Relaxed structures from a DFT study of Sn substituting for Rh at the Σ5 (310)[001] symmetric tilt grain boundary in CsCl-type RhAl

They can include metastable forms and reference structures, such as a clean host or a free molecule. Learned potentials proposed many of the starting structures, and made any amorphous part.

A periodic cell (Al78Rh77Sn), relaxed in r2SCAN with the first 24 atoms held:
156
Lattice="8.9356 0 0 0 9.419 0 0 0 25.4271" pbc="T T T"
Rh 0 4.357 0
Rh 2.979 4.357 0
Rh 5.957 4.357 0
Al 1.489 8.92 0
Al 4.468 8.92 0
Al 7.446 8.92 0
Rh 0 1.324 1.293
Rh 2.979 1.324 1.293
Rh 5.957 1.324 1.293
Al 1.489 6.071 1.302
Al 4.468 6.071 1.302
Al 7.446 6.071 1.302
Al 1.489 3.238 1.938
Al 4.468 3.238 1.938
Al 7.446 3.238 1.938
Al 1.489 3.238 23.49
Al 4.468 3.238 23.49
Al 7.446 3.238 23.49
Rh 0 1.324 24.134
Rh 2.979 1.324 24.134
Rh 5.957 1.324 24.134
Al 1.489 6.071 24.125
Al 4.468 6.071 24.125
Al 7.446 6.071 24.125
Rh 0 7.956 2.077
Rh 2.978 7.955 2.073
Rh 5.958 7.955 2.072
Al 1.489 0.435 3.046
Al 4.468 0.434 3.044
Al 7.447 0.435 3.046
Rh 0 5.093 3.054
Rh 2.978 5.096 3.054
Rh 5.958 5.096 3.054
Rh 0 2.337 4.015
Rh 2.976 2.338 4.006
Rh 5.96 2.338 4.006
Al 1.487 7.042 3.962
Al 4.468 7.042 3.961
Al 7.448 7.042 3.963
Al 1.488 4.183 4.939
Al 4.467 4.183 4.935
Al 7.448 4.183 4.939
Rh 2.977 8.913 4.939
Rh 5.958 8.913 4.939
Rh 0 8.912 4.95
Al 4.467 1.402 5.831
Al 1.49 1.395 5.852
Al 7.445 1.395 5.852
Rh 0 6.089 5.87
Rh 2.974 6.087 5.854
Rh 5.962 6.087 5.854
Rh -0.001 3.271 6.848
Rh 2.977 3.265 6.829
Rh 5.957 3.265 6.829
Al 1.484 7.962 6.824
Al 4.468 7.961 6.809
Al 7.45 7.962 6.824
Rh 0 0.447 7.741
Rh 2.999 0.451 7.716
Rh 5.936 0.451 7.716
Al 4.468 5.164 7.736
Al 1.485 5.172 7.755
Al 7.449 5.171 7.755
Al 1.489 2.314 8.732
Al 4.468 2.287 8.725
Al 7.447 2.314 8.732
Rh 2.981 7.018 8.678
Rh 5.954 7.018 8.678
Rh -0.001 7.06 8.788
Al 1.577 8.991 9.535
Al 7.358 8.992 9.535
Rh 3.001 4.218 9.613
Rh 5.934 4.217 9.613
Rh 0 4.261 9.652
Al 4.468 8.918 9.673
Rh 0 1.321 10.639
Rh 2.977 1.405 10.651
Rh 5.958 1.404 10.65
Al 1.622 5.984 10.677
Al 7.312 5.984 10.676
Al 4.468 6.15 10.78
Al 1.488 3.289 11.423
Al 4.466 3.313 11.429
Al 7.446 3.288 11.423
Rh 2.889 8.032 11.393
Rh 6.045 8.034 11.394
Sn 8.935 8.003 11.591
Al 4.468 0.478 12.728
Rh 0 5.051 12.681
Rh 2.98 5.063 12.719
Rh 5.957 5.062 12.719
Al 1.572 0.676 12.839
Al 7.365 0.677 12.839
Al 1.5 3.393 14.042
Al 4.47 3.384 14.044
Al 7.439 3.393 14.042
Rh 2.964 8.143 14.014
Rh 5.976 8.142 14.014
Rh 0.002 8.143 14.081
Al 4.47 6.218 14.645
Al 1.501 6.196 14.669
Al 7.437 6.196 14.669
Rh 0.002 1.51 14.838
Rh 2.992 1.5 14.846
Rh 5.948 1.501 14.846
Rh 2.983 4.348 15.804
Rh 5.956 4.348 15.804
Rh 0.001 4.351 15.794
Al 1.51 9.021 15.82
Al 4.47 8.996 15.789
Al 7.429 9.021 15.821
Al 1.493 2.4 16.719
Al 4.469 2.401 16.729
Al 7.445 2.4 16.719
Rh 0.002 7.095 16.748
Rh 2.982 7.097 16.747
Rh 5.957 7.097 16.747
Rh 0.001 0.514 17.694
Rh 2.984 0.512 17.696
Rh 5.954 0.512 17.696
Al 1.491 5.242 17.682
Al 4.469 5.243 17.685
Al 7.447 5.242 17.683
Rh 0.001 3.331 18.598
Rh 2.979 3.331 18.601
Rh 5.959 3.331 18.601
Al 1.49 8.023 18.603
Al 4.469 8.022 18.604
Al 7.447 8.022 18.603
Al 1.49 1.439 19.573
Al 4.468 1.44 19.576
Al 7.446 1.439 19.573
Rh 0 6.136 19.579
Rh 2.978 6.136 19.581
Rh 5.958 6.136 19.581
Al 1.489 4.224 20.494
Al 4.468 4.224 20.494
Al 7.447 4.224 20.494
Rh 0 8.952 20.484
Rh 2.979 8.951 20.485
Rh 5.958 8.951 20.485
Rh 0 2.366 21.418
Rh 2.978 2.367 21.419
Rh 5.957 2.366 21.419
Al 1.489 7.073 21.468
Al 4.468 7.073 21.468
Al 7.447 7.073 21.468
Al 1.49 0.454 22.377
Al 4.468 0.454 22.377
Al 7.446 0.455 22.377
Rh 0 5.114 22.375
Rh 2.978 5.114 22.376
Rh 5.957 5.114 22.376
Rh 2.977 7.966 23.357
Rh 5.956 7.966 23.357
Rh 8.935 7.966 23.357

A periodic cell (Al78Rh77Sn), relaxed in r2SCAN with the first 24 atoms held:
156
Lattice="8.9356 0 0 0 9.419 0 0 0 25.4271" pbc="T T T"
Rh 0 4.357 0
Rh 2.979 4.357 0
Rh 5.957 4.357 0
Al 1.489 8.92 0
Al 4.468 8.92 0
Al 7.446 8.92 0
Rh 0 1.324 1.293
Rh 2.979 1.324 1.293
Rh 5.957 1.324 1.293
Al 1.489 6.071 1.302
Al 4.468 6.071 1.302
Al 7.446 6.071 1.302
Al 1.489 3.238 1.938
Al 4.468 3.238 1.938
Al 7.446 3.238 1.938
Al 1.489 3.238 23.49
Al 4.468 3.238 23.49
Al 7.446 3.238 23.49
Rh 0 1.324 24.134
Rh 2.979 1.324 24.134
Rh 5.957 1.324 24.134
Al 1.489 6.071 24.125
Al 4.468 6.071 24.125
Al 7.446 6.071 24.125
Rh 0 7.961 2.064
Rh 2.978 7.96 2.063
Rh 5.958 7.961 2.063
Al 1.488 0.446 3.04
Al 4.468 0.445 3.039
Al 7.447 0.446 3.04
Rh 0 5.105 3.045
Rh 2.978 5.102 3.043
Rh 5.957 5.102 3.043
Al 1.489 7.06 3.948
Al 4.468 7.06 3.945
Al 7.446 7.059 3.949
Rh -0.001 2.348 3.995
Rh 2.979 2.35 4.003
Rh 5.956 2.35 4.003
Al 1.488 4.198 4.922
Al 4.467 4.199 4.926
Al 7.447 4.198 4.923
Rh -0.001 8.937 4.932
Rh 2.977 8.938 4.925
Rh 5.958 8.938 4.925
Al 1.488 1.415 5.849
Al 4.467 1.417 5.848
Al 7.447 1.415 5.849
Rh -0.001 6.114 5.829
Rh 2.979 6.111 5.825
Rh 5.956 6.111 5.825
Rh -0.001 3.287 6.796
Rh 2.978 3.295 6.819
Rh 5.955 3.295 6.819
Al 1.493 8.008 6.794
Al 4.467 8.014 6.776
Al 7.442 8.008 6.794
Rh -0.001 0.482 7.743
Rh 2.979 0.48 7.73
Rh 5.955 0.48 7.73
Al 1.49 5.197 7.709
Al 4.467 5.202 7.719
Al 7.444 5.198 7.709
Rh 2.997 7.081 8.624
Rh 5.936 7.081 8.624
Rh 8.934 7.077 8.629
Al 1.483 2.35 8.718
Al 4.467 2.343 8.716
Al 7.451 2.349 8.718
Rh 2.989 4.299 9.603
Rh 5.945 4.298 9.603
Rh 8.935 4.291 9.568
Al 1.495 8.997 9.637
Al 4.467 8.965 9.642
Al 7.438 8.997 9.637
Al 1.574 6.209 10.496
Al 7.36 6.209 10.497
Rh 2.991 1.444 10.614
Rh 5.941 1.443 10.614
Rh 8.934 1.482 10.676
Al 4.467 6.163 10.758
Al 1.521 3.344 11.377
Al 7.411 3.342 11.378
Al 4.466 3.373 11.412
Rh 8.935 8.044 11.359
Rh 2.976 8.072 11.407
Rh 5.957 8.071 11.407
Al 1.467 0.459 12.714
Al 4.468 0.503 12.715
Al 7.468 0.46 12.715
Rh 2.85 5.096 12.716
Rh 6.085 5.095 12.721
Sn 0 5.692 12.715
Al 4.47 3.374 14.02
Rh 2.98 8.073 14.02
Rh 5.961 8.072 14.02
Al 1.524 3.344 14.054
Al 7.417 3.343 14.054
Rh 0.002 8.045 14.069
Al 4.47 6.165 14.673
Rh 2.996 1.445 14.816
Rh 5.946 1.444 14.815
Rh 0.004 1.482 14.755
Al 1.576 6.211 14.932
Al 7.363 6.211 14.934
Rh 2.991 4.3 15.827
Rh 5.949 4.299 15.827
Al 1.499 8.997 15.791
Al 4.47 8.965 15.786
Al 7.441 8.997 15.791
Rh 0.002 4.291 15.863
Al 4.47 2.344 16.713
Al 1.485 2.35 16.712
Al 7.453 2.35 16.712
Rh 0.002 7.078 16.8
Rh 3.001 7.082 16.804
Rh 5.939 7.082 16.805
Rh 0.001 0.482 17.685
Rh 2.981 0.481 17.699
Rh 5.958 0.481 17.699
Al 1.493 5.199 17.721
Al 4.47 5.203 17.71
Al 7.446 5.198 17.72
Rh 0.002 3.287 18.633
Rh 2.981 3.295 18.609
Rh 5.957 3.295 18.609
Al 1.495 8.008 18.634
Al 7.444 8.008 18.634
Al 4.469 8.014 18.652
Al 1.489 1.416 19.579
Al 4.469 1.417 19.58
Al 7.448 1.416 19.579
Rh 0.001 6.114 19.599
Rh 2.98 6.112 19.603
Rh 5.957 6.112 19.603
Al 1.489 4.198 20.506
Al 4.469 4.2 20.502
Al 7.448 4.198 20.506
Rh 0.001 8.937 20.496
Rh 2.978 8.938 20.503
Rh 5.959 8.938 20.503
Rh 0 2.348 21.432
Rh 2.979 2.35 21.425
Rh 5.956 2.35 21.424
Al 1.489 7.059 21.479
Al 4.468 7.059 21.482
Al 7.447 7.059 21.479
Al 1.488 0.447 22.387
Al 4.468 0.446 22.388
Al 7.447 0.447 22.387
Rh 0 5.105 22.383
Rh 2.978 5.102 22.385
Rh 5.957 5.102 22.385
Rh -0.001 7.961 23.363
Rh 2.977 7.96 23.364
Rh 5.957 7.961 23.364

A periodic cell (Al78Rh77Sn), relaxed in r2SCAN with the first 24 atoms held:
156
Lattice="8.9356 0 0 0 9.419 0 0 0 25.4271" pbc="T T T"
Rh 0 4.357 0
Rh 2.979 4.357 0
Rh 5.957 4.357 0
Al 1.489 8.92 0
Al 4.468 8.92 0
Al 7.446 8.92 0
Rh 0 1.324 1.293
Rh 2.979 1.324 1.293
Rh 5.957 1.324 1.293
Al 1.489 6.071 1.302
Al 4.468 6.071 1.302
Al 7.446 6.071 1.302
Al 1.489 3.238 1.938
Al 4.468 3.238 1.938
Al 7.446 3.238 1.938
Al 1.489 3.238 23.49
Al 4.468 3.238 23.49
Al 7.446 3.238 23.49
Rh 0 1.324 24.134
Rh 2.979 1.324 24.134
Rh 5.957 1.324 24.134
Al 1.489 6.071 24.125
Al 4.468 6.071 24.125
Al 7.446 6.071 24.125
Rh 0 7.967 2.07
Rh 2.978 7.968 2.074
Rh 5.958 7.968 2.073
Rh 2.976 5.117 3.047
Rh 5.958 5.117 3.048
Al 1.488 0.456 3.052
Al 4.468 0.456 3.051
Al 7.447 0.456 3.052
Rh -0.001 5.116 3.051
Rh 0 2.367 4.016
Rh 2.976 2.365 4.004
Rh 5.959 2.366 4.004
Al 1.487 7.077 3.959
Al 4.467 7.078 3.958
Al 7.448 7.077 3.959
Al 1.488 4.228 4.929
Al 4.467 4.23 4.91
Al 7.447 4.228 4.93
Rh -0.001 8.96 4.961
Rh 2.975 8.959 4.951
Rh 5.959 8.959 4.951
Rh -0.001 6.143 5.85
Rh 2.977 6.141 5.841
Rh 5.957 6.141 5.841
Al 1.485 1.44 5.864
Al 4.467 1.44 5.85
Al 7.45 1.44 5.864
Rh -0.001 3.338 6.835
Rh 2.99 3.333 6.799
Rh 5.944 3.333 6.799
Al 1.49 8.03 6.827
Al 4.467 8.028 6.824
Al 7.444 8.03 6.827
Al 1.486 5.248 7.743
Al 4.467 5.227 7.71
Al 7.448 5.248 7.743
Rh 2.985 0.52 7.752
Rh 5.95 0.52 7.752
Rh -0.001 0.558 7.818
Al 4.466 2.391 8.749
Al 1.547 2.46 8.659
Al 7.387 2.459 8.659
Rh 3.001 7.075 8.676
Rh 5.933 7.074 8.676
Rh 8.935 7.115 8.675
Rh 2.994 4.36 9.604
Rh 5.94 4.359 9.604
Al 1.576 8.9 9.566
Al 7.358 8.9 9.566
Rh 0 4.365 9.652
Al 4.466 9.035 9.666
Rh 2.896 1.525 10.613
Rh 6.032 1.526 10.613
Sn 0 1.428 10.837
Al 1.48 6.235 10.81
Al 4.468 6.204 10.824
Al 7.454 6.235 10.81
Al 4.466 3.388 11.411
Al 1.616 3.567 11.434
Al 7.319 3.566 11.433
Rh 2.978 8.142 11.42
Rh 5.956 8.143 11.42
Rh 8.934 8.22 11.377
Al 4.47 0.496 12.739
Rh 0 5.024 12.782
Rh 3.001 5.117 12.818
Rh 5.937 5.116 12.818
Al 1.6 0.345 12.946
Al 7.34 0.343 12.946
Al 1.497 3.279 14.018
Al 4.471 3.308 14.026
Al 7.444 3.278 14.018
Rh 0.004 7.996 14.027
Rh 3.013 8.002 14.057
Rh 5.929 8.002 14.057
Al 1.494 6.114 14.718
Al 7.446 6.114 14.718
Rh 0.003 1.388 14.807
Rh 2.998 1.404 14.845
Rh 5.944 1.404 14.845
Al 4.47 6.103 14.767
Rh 0.002 4.248 15.8
Rh 2.976 4.244 15.814
Rh 5.964 4.244 15.814
Al 1.496 8.905 15.793
Al 4.471 8.918 15.819
Al 7.445 8.906 15.793
Al 1.489 2.309 16.711
Al 4.47 2.318 16.731
Al 7.451 2.309 16.711
Rh 0.002 7.016 16.765
Rh 2.98 7.014 16.78
Rh 5.96 7.014 16.78
Rh 0.002 0.44 17.68
Rh 2.978 0.438 17.699
Rh 5.962 0.438 17.698
Al 1.489 5.165 17.689
Al 4.47 5.163 17.695
Al 7.45 5.165 17.689
Rh 0.002 3.265 18.598
Rh 2.978 3.265 18.603
Rh 5.961 3.265 18.603
Al 1.489 7.963 18.616
Al 4.469 7.962 18.622
Al 7.45 7.963 18.616
Al 1.489 1.387 19.572
Al 4.469 1.387 19.575
Al 7.449 1.387 19.572
Rh 0.001 6.082 19.587
Rh 2.978 6.08 19.593
Rh 5.959 6.081 19.593
Al 1.489 4.178 20.498
Al 4.469 4.178 20.497
Al 7.448 4.178 20.498
Rh 0.001 8.912 20.486
Rh 2.979 8.91 20.492
Rh 5.958 8.911 20.492
Rh 0 2.333 21.417
Rh 2.978 2.332 21.418
Rh 5.958 2.332 21.418
Al 1.49 7.041 21.471
Al 4.469 7.04 21.472
Al 7.447 7.041 21.471
Al 1.49 0.435 22.383
Al 4.468 0.435 22.383
Al 7.447 0.435 22.382
Rh 0 5.093 22.379
Rh 2.978 5.091 22.381
Rh 5.957 5.092 22.381
Rh 0 7.956 23.357
Rh 2.978 7.955 23.358
Rh 5.958 7.956 23.358

A periodic cell (Al78Rh77Sn), relaxed in r2SCAN with the first 24 atoms held:
156
Lattice="8.9356 0 0 0 9.419 0 0 0 25.4271" pbc="T T T"
Rh 0 4.357 0
Rh 2.979 4.357 0
Rh 5.957 4.357 0
Al 1.489 8.92 0
Al 4.468 8.92 0
Al 7.446 8.92 0
Rh 0 1.324 1.293
Rh 2.979 1.324 1.293
Rh 5.957 1.324 1.293
Al 1.489 6.071 1.302
Al 4.468 6.071 1.302
Al 7.446 6.071 1.302
Al 1.489 3.238 1.938
Al 4.468 3.238 1.938
Al 7.446 3.238 1.938
Al 1.489 3.238 23.49
Al 4.468 3.238 23.49
Al 7.446 3.238 23.49
Rh 0 1.324 24.134
Rh 2.979 1.324 24.134
Rh 5.957 1.324 24.134
Al 1.489 6.071 24.125
Al 4.468 6.071 24.125
Al 7.446 6.071 24.125
Rh 0 7.964 2.07
Rh 2.976 7.965 2.063
Rh 5.96 7.965 2.063
Al 4.468 0.447 3.049
Rh 2.978 5.104 3.046
Rh 5.957 5.105 3.047
Al 1.488 0.446 3.051
Al 7.447 0.446 3.051
Rh -0.001 5.107 3.053
Al 4.468 7.078 3.931
Rh -0.001 2.353 4.016
Rh 2.977 2.352 4.012
Rh 5.958 2.352 4.012
Al 1.489 7.068 3.952
Al 7.446 7.068 3.952
Al 1.487 4.2 4.93
Al 4.467 4.198 4.929
Al 7.447 4.2 4.93
Rh 2.978 8.937 4.943
Rh 5.957 8.937 4.943
Rh -0.001 8.939 4.953
Rh 0 6.122 5.838
Rh 3.004 6.13 5.814
Rh 5.931 6.13 5.815
Al 1.484 1.421 5.862
Al 4.467 1.413 5.855
Al 7.45 1.421 5.862
Rh 2.984 3.299 6.835
Rh 5.95 3.299 6.835
Al 1.485 8.001 6.837
Al 4.467 7.982 6.836
Al 7.449 8.001 6.838
Rh -0.001 3.33 6.879
Al 1.594 5.267 7.617
Al 7.34 5.267 7.617
Rh 2.991 0.461 7.735
Rh 5.944 0.46 7.735
Rh -0.001 0.482 7.752
Al 4.467 5.207 7.79
Al 1.558 2.267 8.702
Al 7.376 2.267 8.702
Al 4.467 2.394 8.746
Rh -0.001 7.015 8.695
Rh 2.975 7.069 8.711
Rh 5.958 7.069 8.711
Sn 0 4.398 9.621
Al 4.467 9 9.626
Rh 2.904 4.331 9.662
Rh 6.031 4.33 9.662
Al 1.485 8.97 9.656
Al 7.449 8.969 9.656
Rh 2.984 1.49 10.627
Rh 5.949 1.489 10.628
Rh 8.935 1.481 10.627
Al 4.467 6.192 10.814
Al 1.583 6.259 11.014
Al 7.352 6.259 11.013
Al 4.467 3.398 11.405
Rh 8.935 8.109 11.415
Rh 3.013 8.181 11.429
Rh 5.921 8.181 11.43
Al 1.554 3.293 11.549
Al 7.379 3.293 11.548
Al 1.476 0.5 12.74
Al 7.461 0.499 12.74
Al 4.469 0.527 12.759
Rh 2.987 5.056 12.808
Rh 5.948 5.056 12.808
Rh 0 5.086 12.863
Al 4.47 3.322 14.045
Rh 0.003 8.072 14.025
Rh 2.98 8.072 14.027
Rh 5.962 8.072 14.027
Al 1.471 3.345 14.1
Al 7.469 3.345 14.1
Al 1.493 6.169 14.723
Al 4.47 6.169 14.711
Al 7.446 6.17 14.723
Rh 0.003 1.429 14.835
Rh 2.979 1.438 14.819
Rh 5.962 1.438 14.819
Rh 2.986 4.292 15.822
Rh 5.953 4.293 15.821
Al 1.492 8.951 15.791
Al 4.47 8.952 15.786
Al 7.449 8.951 15.791
Rh 0.002 4.292 15.86
Al 1.49 2.34 16.725
Al 4.47 2.34 16.712
Al 7.449 2.34 16.725
Rh 0.002 7.058 16.769
Rh 2.981 7.054 16.767
Rh 5.959 7.054 16.767
Rh 0.002 0.467 17.696
Rh 2.981 0.468 17.69
Rh 5.958 0.468 17.69
Al 1.495 5.203 17.703
Al 4.469 5.202 17.698
Al 7.444 5.203 17.703
Rh 0.002 3.291 18.613
Rh 2.982 3.292 18.601
Rh 5.957 3.292 18.601
Al 1.491 7.992 18.614
Al 4.469 7.991 18.613
Al 7.447 7.991 18.614
Al 1.49 1.409 19.573
Al 4.469 1.409 19.571
Al 7.447 1.409 19.573
Rh 0.001 6.107 19.592
Rh 2.98 6.106 19.593
Rh 5.957 6.106 19.593
Al 1.49 4.196 20.498
Al 4.469 4.196 20.497
Al 7.447 4.196 20.498
Rh 0.001 8.929 20.491
Rh 2.98 8.93 20.489
Rh 5.958 8.93 20.489
Rh 0 2.347 21.422
Rh 2.979 2.346 21.418
Rh 5.957 2.346 21.418
Al 1.49 7.056 21.473
Al 4.468 7.056 21.473
Al 7.447 7.056 21.473
Al 1.489 0.444 22.381
Al 4.468 0.444 22.381
Al 7.447 0.444 22.381
Rh 0 5.102 22.38
Rh 2.979 5.101 22.381
Rh 5.957 5.101 22.38
Rh -0.001 7.96 23.359
Rh 2.978 7.96 23.358
Rh 5.956 7.96 23.358

A slab (Al78Rh77Sn), relaxed in r2SCAN with the first 24 atoms held:
156
Lattice="8.9356 0 0 0 9.419 0 0 0 38.47" pbc="T T F"
Al 1.491 3.22 15.878
Al 4.47 3.22 15.878
Al 7.448 3.22 15.878
Rh 0.002 1.298 16.538
Rh 2.98 1.298 16.538
Rh 5.959 1.298 16.538
Al 1.491 6.065 16.52
Al 4.47 6.065 16.52
Al 7.448 6.065 16.52
Rh 0.002 4.334 17.822
Rh 2.98 4.334 17.822
Rh 5.959 4.334 17.822
Al 1.491 8.882 17.813
Al 4.47 8.882 17.813
Al 7.448 8.882 17.813
Rh 0.002 1.294 19.109
Rh 2.98 1.294 19.109
Rh 5.959 1.294 19.109
Al 1.491 6.041 19.126
Al 4.47 6.041 19.126
Al 7.448 6.041 19.126
Al 1.491 3.213 19.758
Al 4.47 3.213 19.758
Al 7.448 3.213 19.758
Al 1.491 3.12 6.475
Al 4.493 3.188 6.494
Al 7.424 3.188 6.494
Sn 1.491 6.217 6.941
Rh 5.959 1.376 7.34
Rh 2.995 1.415 7.351
Rh 8.922 1.415 7.351
Al 4.471 8.896 8.095
Al 7.447 8.896 8.094
Al 1.49 8.966 8.101
Rh 5.959 4.241 8.194
Rh 0.002 4.289 8.157
Rh 2.981 4.289 8.157
Al 1.491 2.395 9.119
Al 4.488 2.369 9.129
Al 7.429 2.369 9.129
Rh 0.005 7.105 9.097
Rh 2.976 7.105 9.096
Rh 5.958 7.117 9.127
Al 1.491 5.211 10.034
Al 4.47 5.231 9.982
Al 7.447 5.232 9.982
Rh 0 0.473 10.08
Rh 2.98 0.473 10.08
Rh 5.958 0.481 10.088
Al 1.49 7.978 10.942
Rh 2.984 3.307 10.994
Rh 5.959 3.313 11.011
Rh 8.934 3.308 10.994
Al 4.481 7.985 10.955
Al 7.435 7.985 10.955
Al 1.49 1.409 11.936
Al 4.471 1.409 11.942
Al 7.446 1.409 11.942
Rh 2.983 6.1 11.971
Rh 5.959 6.095 11.976
Rh 8.935 6.099 11.971
Al 1.491 4.201 12.874
Al 4.468 4.202 12.875
Al 7.449 4.202 12.875
Rh 0.003 8.921 12.858
Rh 2.978 8.922 12.857
Rh 5.958 8.922 12.866
Rh 0.002 2.341 13.814
Rh 2.979 2.341 13.814
Rh 5.958 2.343 13.819
Al 1.491 7.046 13.835
Al 4.471 7.048 13.838
Al 7.447 7.048 13.838
Al 1.491 0.436 14.753
Al 4.468 0.436 14.754
Al 7.449 0.436 14.754
Rh 0.002 5.09 14.779
Rh 2.98 5.09 14.779
Rh 5.959 5.091 14.781
Rh 0.002 7.95 15.733
Rh 2.979 7.95 15.733
Rh 5.959 7.95 15.74
Rh 0.001 7.934 19.904
Rh 2.979 7.934 19.904
Rh 5.958 7.934 19.903
Al 1.491 0.422 20.873
Al 4.469 0.422 20.873
Al 7.448 0.421 20.873
Rh 0.001 5.077 20.885
Rh 2.98 5.08 20.887
Rh 5.958 5.08 20.888
Rh 0.001 2.323 21.84
Rh 2.979 2.324 21.839
Rh 5.959 2.324 21.839
Al 1.49 7.028 21.795
Al 4.469 7.029 21.796
Al 7.448 7.029 21.795
Al 1.49 4.176 22.771
Al 4.469 4.176 22.773
Al 7.448 4.176 22.771
Rh 0.002 8.911 22.785
Rh 2.979 8.911 22.782
Rh 5.959 8.911 22.782
Al 1.49 1.392 23.691
Al 4.469 1.392 23.689
Al 7.449 1.392 23.691
Rh 0.002 6.084 23.698
Rh 2.979 6.087 23.7
Rh 5.96 6.087 23.701
Al 1.49 7.978 24.649
Al 4.47 7.979 24.648
Al 7.449 7.978 24.649
Rh 0.002 3.263 24.669
Rh 2.978 3.264 24.663
Rh 5.962 3.265 24.663
Rh 0.002 0.461 25.61
Rh 2.976 0.462 25.594
Rh 5.963 0.462 25.594
Al 1.489 5.153 25.6
Al 4.469 5.155 25.597
Al 7.45 5.153 25.6
Rh 0.001 7.051 26.532
Rh 2.976 7.052 26.521
Rh 5.962 7.052 26.521
Al 1.484 2.332 26.583
Al 4.469 2.338 26.561
Al 7.455 2.332 26.583
Rh 0.002 4.206 27.474
Rh 2.977 4.207 27.453
Rh 5.962 4.207 27.453
Al 1.482 8.973 27.484
Al 4.47 8.976 27.461
Al 7.457 8.973 27.483
Al 1.484 6.108 28.416
Al 4.469 6.092 28.399
Al 7.455 6.108 28.416
Rh 2.986 1.454 28.492
Rh 5.953 1.454 28.492
Rh 0.002 1.454 28.577
Rh 2.986 8.017 29.265
Rh 5.953 8.016 29.265
Rh 0.002 8.07 29.372
Al 1.486 3.343 29.505
Al 4.469 3.325 29.48
Al 7.453 3.343 29.505
Rh 2.985 5.215 30.19
Rh 5.953 5.215 30.191
Rh 0.001 5.268 30.227
Al 1.56 0.401 30.313
Al 4.47 0.42 30.315
Al 7.379 0.402 30.313
Al 4.47 6.949 31.197
Al 1.531 6.982 31.175
Al 7.407 6.981 31.175
Rh 2.993 8.769 31.978
Rh 5.948 8.769 31.978
